DFT results

Formula	Symmetry	System	Functional	Remark	Result
SrAg2Al2	I4/mmm, tetragonal	-	DFT-HSE06	-	density of states within about 0.2 eV of the Fermi energy 0.370 states/eV per atom
Ti2Ru3	I4/mmm, tetragonal	-	r2SCAN+SOC	-	density of states within about 0.2 eV of the Fermi energy 0.703 states/eV per atom
ReB2-type ruthenium diboride	P63/mmc, hexagonal	-	rVV10	-	density of states within about 0.2 eV of the Fermi energy 0.421 states/eV per atom
In2AlGaSe4	I-42m, tetragonal	-	DFT (LDA)	-	density of states within about 0.2 eV of the Fermi energy 0.061 states/eV per atom
Zr2HfN3	Immm	on the lattice of Zr2NbN3	SOGGA	-	density of states within about 0.2 eV of the Fermi energy 0.303 states/eV per atom
GeSbTe3	R3m, rhombohedral	-2.4% uniaxial strain along [1-100], other dimensions held	optB88-vdW	-	density of states within about 0.2 eV of the Fermi energy 0.539 states/eV per atom; energy relative to the unstrained structure 3.450 meV atom⁻¹; uniaxial stress (tension positive) -1.539 GPa
Zn2LaPtGa	I4mm, tetragonal	-	DFT-HSE06	-	density of states within about 0.2 eV of the Fermi energy 0.516 states/eV per atom
Ti3Ir	Fm-3m, cubic	-	r2SCAN+SOC	doubtful: the cells may be in different spin or electronic states, so their differences needn't come from the stated change	density of states within about 0.2 eV of the Fermi energy 1.488 states/eV per atom
PtIrNi2Al4	Pmm2	-	DFT (LDA)	doubtful: the k-mesh, or the interpolation on it, may be too coarse	density of states within about 0.2 eV of the Fermi energy 0.337 states/eV per atom
YRhAuIn	Pmmm, orthorhombic	-	optB88-vdW	-	density of states within about 0.2 eV of the Fermi energy 0.517 states/eV per atom; Fermi velocity averaged over the Fermi surface 5.915 10⁵ m/s
Zr4CN	Cmmm, orthorhombic	+2% biaxial strain in the (010) plane	TPSS	-	density of states within about 0.2 eV of the Fermi energy 0.609 states/eV per atom; energy relative to the unstrained structure 13.79 meV atom⁻¹; mean in-plane stress σ∥ (positive = tensile) 6.589 GPa
MoAu	Cmme, orthorhombic	-	BLYP	-	density of states within about 0.2 eV of the Fermi energy 0.717 states/eV per atom; Fermi velocity averaged over the Fermi surface 5.008 10⁵ m/s
Ni2Cd3	P-3m1, trigonal	-	HSE03	-	density of states within about 0.2 eV of the Fermi energy 0.411 states/eV per atom
RbAgAlF6	C2, monoclinic	on the lattice of RbAgGaF6	DFT (LDA)	doubtful: the average over energy may be far from the value at the Fermi level itself, and can even change the other way	density of states within about 0.2 eV of the Fermi energy 1.020 states/eV per atom
VZn3	Pm-3m	-	DFT (LDA)	-	density of states within about 0.2 eV of the Fermi energy 0.459 states/eV per atom; Fermi velocity averaged over the Fermi surface 3.815 10⁵ m/s; Voigt–Reuss–Hill shear modulus 80.49 GPa; isotropic Young's modulus in the Voigt–Reuss–Hill (VRH) scheme 204.8 GPa; c11 221.9 GPa; c12 113.8 GPa
Ti2GaP	Cmcm, orthorhombic	on the lattice of Zr2GaP	DFT-PBEsol	-	density of states within about 0.2 eV of the Fermi energy 0.736 states/eV per atom